First-principles data

1. bare, unpassivated (-111) surface of the monoclinic polymorph of HfO2, surface Hf atom (bonded to 6 O, and to F of the adsorbate; 1.1 Å below the adsorbate-free surface's top heavy atom) beside intact adsorbed CF4, at a coverage of 0.76/nm²: r2SCAN+rVV10 smallest bond length d(Hf–O) 2.01 Å, longest Hf–O bond length 2.23 Å, surface–adsorbate Hf–F bond length 2.62 Å